Computed values

β-Si3N4(0001) with 6.0 NH2 and 6.0 NH per nm², band of the twist of NH2 bonded to Hf and Si (the lower in wavenumber of 2 such; one mode per cell) at the reacting site after the step N-HfCl(NH2)2* + NH3 → N-Hf(NH2)3* + HCl (earlier: HfCl4 binds at N-H and loses Cl as HCl, then NH3 replaces the grafted group's Cl with NH2, releasing HCl (twice)), 1.5 nm² cell / PBEsol (remark: such values missed their lab check in r2SCAN+rVV10; the product may have lower forms) / harmonic normal-mode frequency 908 1/cm
gaseous BCl(NEt2), name: chloro(diethylamido)boron / binary-encounter-Bethe (BEB) theory on G0W0 levels//ωB97X-D3(BJ) (remark: not checked against measurements) / total electron-impact ionization cross section at 70 eV 19.2 Å² / total electron-impact ionization cross section at 100 eV 18.6 Å² / total electron-impact ionization cross section at 200 eV 14.6 Å² / total electron-impact ionization cross section at 500 eV 8.45 Å² / total electron-impact ionization cross section at 1000 eV 5.10 Å²
diamond cubic Si, In_{Si}–Au_{Si} complex, +1 charge state, S = 1/2, symmetry close to Cs / DD-PBE0 on HSE06 geometries / integrated spin density summed over all Au sites 0.12 electrons / integrated spin density summed over all In sites 0.01 electrons / integrated spin density summed over all Si sites 0.86 electrons
hydroxylated (001) surface of anatase TiO2 with 4.7 terminal OH groups per nm², I atom (bonded to Hf, and to Ti of the surface; one of 3 alike) of intact adsorbed HfI4, adsorption density 0.78 nm⁻² / r2SCAN+rVV10 (remark: the real surface's full reconstruction is left out) / I–Hf bond length 2.92 Å / interatomic distance of the I-Ti bond (adsorbate to substrate) 3.07 Å / z coordinate relative to the highest non-hydrogen atom of the slab without adsorbate 1.2 Å
amorphous mixed oxide of indium, gallium and zinc in the atomic proportions 2:1:2, H on metal at an O vacancy holding one H (charge -1; with two electrons trapped on metals) / r2SCAN (remark: such values missed their lab check, which had only other elements; a learned potential made the glass; most sites may ionize in a larger cell; some sites aren't minima in HSE06; some sites include a lasting rearrangement of the glass; most sites are probably less stable than at charge +1) / mean magnitude of the ²H quadrupolar coupling constant C_Q over 25 sites 0.062 MHz / ²H C_Q magnitude (min. of 25 sites) 0.030 MHz / ²H nuclear quadrupole coupling constant C_Q (absolute value, maximum over 25 sites) 0.101 MHz / ²H NQCC (C_Q) magnitude scatter (1σ, N = 25 sites) 0.019 MHz / average absolute quadrupolar coupling constant C_Q of H-2, 4 sites bonded to 1 Ga and 1 Zn 0.076 MHz / mean magnitude of the nuclear quadrupole coupling constant C_Q of ²H over the 5 sites bonded to 2 In 0.058 MHz
Ge(110) covered with hydrogen except at the reacting site, band of the bend of GeH bonded to two Ge (the higher in wavenumber of 2 such; one mode per cell) at the reacting site after the step GeH3* → GeH* + H2(g) (at two bonded surface atoms (Ge-GeH3 and Ge-H)), 1.4 nm² supercell / r2SCAN+rVV10 (remark: not checked against measurements; the product may have lower forms) / IR band intensity per simulation cell (electric field along the surface normal) 2.7 km/mol
cubic W in Im-3m, unsupported (110) film with a thickness of 1.12 nm, made, 5 layers of atoms, upper face decorated with ordered fluorine adatoms (7 nm⁻²), J ∥ [001], T = 300 K / RPBE on rescaled r2SCAN geometries (remark: not checked against measurements) / ballistic conductance per unit width at E − EF = -0.2 eV 13.4 G₀/nm / ballistic conductance per unit width at E − EF = -0.1 eV 13.4 G₀/nm / ballistic conductance per unit width at E − EF = +0.1 eV 14.8 G₀/nm / ballistic conductance per unit width at E − EF = +0.2 eV 15.9 G₀/nm
zinc-blende InP in F-43m, S on P's site next to a vacancy of In, charge 0, spin 1, about Cs symmetry, nucleus: P with 4 In at 2.56 to 2.57 Å, 4.07 Å from the atom with the most spin, mean of 2 alike / r2SCAN on HSE06 geometries (remark: the ground state is unsure) / Voronoi atomic spin population ρ 0.046 electrons
Zn2SnO4 in P4122, Er on Sn's site / r2SCAN with HSE06 band edges (remark: this method missed its lab check) / q_max (stable charge states) 1 e / minimum stable charge state -1 e
rearranged hydroxylated (OH-terminated) hexagonal La2O3(0001) surface at an adsorbed HF coverage of 5.0 nm⁻², surface unit cell of 1.20 nm² / r2SCAN+rVV10 (remark: a rebuilt layer, which a real surface needn't reach) / ΔV_vac relative to the unmodified surface, referenced to the bulk-like potential in the slab interior 0.86 eV
clean AlN(10-10), etch step *NH2 + *NH → *N + NH3(g) (NH3 forming from NH2 and a neighbouring NH; once the site has reacted with 3 HBr), 0.93 nm² supercell / RPBE//r2SCAN+rVV10 (remark: not checked against measurements; a better way to the gas may need less; the initial surface may have a lower form) / overall Ea (max. rise from any state to a later one, incl. desorption) 3.28 eV
Ga_Si near the SiO2/Al0.25Ga0.75N polar-face interfaces, a-SiO2/Al0.25Ga0.75N(000-1) N-face, interface 2, 1.2 Å into the a-SiO2, site bonded to 1 N and 3 O / r2SCAN (remark: one site in one model; includes a wider rearrangement of the stack; involves a charge at which the stack's own anions bond to each other; the same calculation in HSE06 missed its lab check) / thermodynamic charge transition level ε(+1/-1) referenced to the Al0.25Ga0.75N valence band maximum 0.83 eV
pre-reactive complex for gas-phase ligand exchange between IrCl3 and AlH(CH3)2 to form IrHCl2 and Al(CH3)2Cl, triplet spin state / r2SCAN-D4//ωB97X-D3(BJ) (remark: not checked against measurements; strong spin-orbit coupling is left out) / enthalpy relative to the separated reactants at 298 K -170.4 kJ/mol
amorphous mixed oxide of indium, gallium and zinc in the atomic proportions 1:4:1, Zn atom (bonded to 5 O at 1.97 to 2.19 Å), defect-free quenched configuration #4 / HSE06 on r2SCAN geometries (remark: such values missed their lab check; a learned potential made the glass) / zinc-67 quadrupolar coupling C_Q 20.8 MHz
ordered Hf0.5Zr0.5O2 in Pc, H_{i}–V_{O} complex, 1Hf+2Zr-coordinated O site (mean 2.11 Å), net spin polarization 0 μB in the +1 charge state and 1 μB in the 0 charge state / HISS (remark: one charge is never the lowest (negative U); such values missed their lab check) / Franck-Condon photoionization energy for electron release from charge 0 1.90 eV
4H-SiC in P63mc, Mg on Si's site next to interstitial F, on the quasi-cubic site of Si, net spin 1 μB at charge 0 and 0 μB at charge -1 / r2SCAN (remark: one vibration describes it poorly; other motions may carry the capture; the carrier moves to other atoms on the way, and a lower barrier may exist; such barriers missed their lab check, and real ones can be far lower) / Marcus barrier height for hole trapping at the defect with charge -1 0.13 eV
amorphous InGaZnO4 surface with OH at an areal density of 6.9 nm⁻², N atom (in C8H19N2OW; bonded to C and W) of the adsorbed product of the step O-W(NtBu)2(NMe2)* + H2O → O-W(NtBu)2(OH)* + HNMe2 (earlier: W(NtBu)2(NMe2)2 binds at O-H and loses NMe2 as HNMe2), adsorption density 0.86 nm⁻² / r2SCAN ΔSCF on r2SCAN+rVV10 geometries (remark: its lab check passed, but had no case like this; one small patch, and a learned potential made the glass; the surface is metastable, as it has a lower form; the product may have lower forms) / EB(N 1s) (adsorbate-free surface E_vac = 0, calibrated to one experimental line) 402.37 eV
Si0.5Ge0.5(100)(2×1) with one F per dimer atom, etch step F(g) → F (on its neighbour Ge), with none of the surface's bonds parted (the first reaction of F• near the Ge-Ge back bond of (*Ge)(*Si)GeF2; once the site has reacted with 1 F2), near the site: one Ge atom starts bonded to Si at 2.37, Ge at 2.43, Ge at 2.44, Ge at 2.45 Å, 1.22 nm² cell / r2SCAN+rVV10 (remark: not checked against measurements; its electronic state is in doubt; one random arrangement of the alloy) / energy of reaction, separated reactants to product -2.72 eV
hexagonal tantalum silicide TaSi2 in P6222, vacancy-assisted palladium migration, substitutional on the Ta site, paired with V_Ta / r2SCAN / QB(Pd, TS) from Bader charge analysis -0.62 e / local magnetic moment on Pd in the transition state 0 Bohr magnetons / transition-state relaxation volume 4.2 Å3 / d_min(Pd-Si) at the TS 2.51 Å / d_min(Pd-Ta) at the TS 2.98 Å
the gas-phase oxidative addition IrCp + HCl → IrHCpCl / collision theory for hard spheres 5 Å across (remark: not checked against measurements; no saddle was found, and the real rate may be far lower; needs a change of spin, so may be far slower; may be far slower at low pressure) / decadic logarithm of an upper limit on the high-pressure rate constant k∞ (cm³ molecule⁻¹ s⁻¹) on the singlet potential energy surface at 100 °C -9.4 / decadic logarithm of an upper limit on the high-pressure rate constant k∞ (cm³ molecule⁻¹ s⁻¹) on the singlet potential energy surface at 200 °C -9.4 / decadic logarithm of an upper limit on the high-pressure rate constant k∞ (cm³ molecule⁻¹ s⁻¹) on the singlet potential energy surface at 300 °C -9.3 / decadic logarithm of an upper limit on the high-pressure rate constant k∞ (cm³ molecule⁻¹ s⁻¹) on the singlet potential energy surface at 400 °C -9.3
bare rutile GeO2(110), ordered monolayer of the carboxylic acid C11H5F17O2 (R-COOH → RCOO* + H*, R = 1H,1H,2H,2H-perfluorodecyl, H* on a surface anion), 2.8 molecules per square nanometre, with 1 in the computational cell / r2SCAN+rVV10 on rev-vdW-DF2 geometries (remark: this kind of calculation missed its lab check; sensitive to the slab's thickness; such changes were mostly too negative) / work function change upon coating (vacuum level shift, no band bending) -1.25 eV
cubic BAs in F-43m, Au_B at the As core of the 30° Shockley partial dislocation, Burgers vector 1/6⟨112⟩, line along ⟨110⟩, glide plane (111), core structure: glide set, with its core atoms paired along the line, one defect per 13.5 Å of line / r2SCAN (remark: this method missed its lab check in Si) / defect–dislocation binding energy at EF = EV + 0.11 eV, positive for attraction 2.14 eV / defect–dislocation binding energy at EF = EV + 0.7 eV, positive for attraction 2.04 eV
α-cristobalite SiO2(101) with a single-silanol density of 4.9 nm⁻², reaction O-SiH2(NHtBu)* + iPrOH → O-SiH2(OiPr)* + tBuNH2 (co-reactant's ligand exchange; following O-H* + SiH2(NHtBu)2 → O-SiH2(NHtBu)* + tBuNH2; the grafted Si is bonded to one O of the surface), 1.63 nm² surface cell / HSE06-D3(BJ)//r2SCAN+rVV10 with a ωB97M-V cluster correction (remark: r2SCAN+rVV10 missed its lab check on barriers; a higher saddle may lie on the way) / transition-state energy above the adsorbed reactants 0.83 eV / energy of the transition state with respect to the infinitely separated reactants -0.07 eV
Ru substituting for Sc at the Σ11 (113)[1-10] symmetric tilt grain boundary in L12 Al3Sc, substituting for Sc 2.6 Å from the boundary plane, one solute atom per 1.11 nm² / r2SCAN (remark: not checked against measurements) / bulk-to-segregation-site energy difference for the solute, substitutional in bulk Al3Sc as reference (negative = exothermic segregation) -0.17 eV
CH3Br* → CH3* + Br* on the Al-terminated D0₂₃ ZrAl3(110) surface / RPBE//rev-vdW-DF2 / activation energy from the adsorbed reactant 0.21 eV / energy of the activated complex relative to the reactant in the gas phase 0.18 eV
amorphous GaZnO_x (Ga/Zn = 1/1), Ga atom (bonded to 5 O; 3.50 Å from the defect) at an O vacancy (charge 0; the missing O was bonded to 1 Ga and 3 Zn; nearest metals Zn at 1.6 Å, Zn at 1.6 Å, Zn at 1.9 Å, Ga at 2.2 Å and Ga at 3.2 Å) / r2SCAN (remark: not checked against measurements; a learned potential made the glass; with the core hole its sign may differ) / Ga 1s binding energy shift in the initial-state approximation, relative to the Ga mean in the pristine film 0.09 eV / ΔEB(Ga 1s, initial state) with respect to the same site in the defect-free cell 0.11 eV
a shorted capacitor of polar (Pca21) ZrO2 (111) between Re(0001) electrodes, 6 cation planes thick, hcp Re strained to fit the film, abrupt single-domain model, polarization counted from cubic fluorite / PBEsol with a finer k-mesh on r2SCAN+rVV10 geometries (remark: the same calculation in HSE06 missed its lab check) / n-type Schottky barrier with polarisation pointing away from the interface 1.19 eV / electron Schottky barrier height with polarization pointing toward the interface 1.02 eV / hole injection barrier at the electrode from which the polarization points away 2.63 eV / hole Schottky barrier height with polarization pointing toward the interface 2.80 eV
the gas-phase protolysis RhHCl2 + H2 → RhH2Cl + HCl / collision-limit rate theory on PBE0-D3(BJ)//ωB97X-D3(BJ) (remark: the same calculation in ωB97M-V missed its lab check on rates; no saddle was found, and the real rate may be far lower; one step's saddle wasn't found in DFT; the pair may lose H2 instead; needs a change of spin, so may be far slower) / decadic logarithm of an upper limit on the high-pressure rate constant k∞ (cm³ molecule⁻¹ s⁻¹) on the singlet potential energy surface at 100 °C -12.0 / decadic logarithm of an upper limit on the high-pressure rate constant k∞ (cm³ molecule⁻¹ s⁻¹) on the singlet potential energy surface at 200 °C -11.3 / decadic logarithm of an upper limit on the high-pressure rate constant k∞ (cm³ molecule⁻¹ s⁻¹) on the singlet potential energy surface at 300 °C -10.8 / decadic logarithm of an upper limit on the high-pressure rate constant k∞ (cm³ molecule⁻¹ s⁻¹) on the singlet potential energy surface at 400 °C -10.5
periclase (MgO), Na_{Mg}–Li_{Mg} complex, charge -1, spin 1/2, about Cs symmetry, nucleus: O with 4 Mg at 2.03 to 2.16 Å and 1 Na at 2.26 Å, with the most spin / DD-PBE0 on HSE06 geometries (remark: HSE06, which gave the structure, may spread the hole too far) / Fermi contact hyperfine coupling a_iso of ¹⁷O -41.3 MHz / anisotropic ¹⁷O hyperfine coupling constant b (A∥ = a + 2b) -119 MHz / ¹⁷O quadrupole coupling constant -15.5 MHz / Voronoi atomic spin population ρ 0.787 electrons
diamond(100)-(2×1), with one H on each dimer atom, etch step (*C)2(*CH)CH + Br(g) → (*C)2(*CH)C• + HBr(g) (Br• taking H), 1.01 nm² cell / HSE06-D3(BJ)//r2SCAN+rVV10 with a ωB97M-V cluster correction (remark: r2SCAN+rVV10 missed its lab check on barriers; no saddle was found; semilocal DFT tends to lower or remove radicals' barriers; the gas has taken charge in one state, which semilocal DFT tends to put too low) / ΔE‡ relative to the adsorbed state 1.32 eV
the gas-phase dissociation Sc(NH2)(OEt)2 → Sc(OEt)2 + NH2 / B2GP-PLYP-D3(BJ)//ωB97X-D3(BJ) (remark: not checked against measurements) / BDE(0 K) 4.23 eV
rock salt AlN with Be on 16.7% of the cation sites and Zr on 16.7% of the cation sites, stress-free, one quasi-random Al32Be8Zr8N48 cell / r2SCAN+rVV10 / ECN(N) 4.9 / mean bond length at N sites 2.000 Å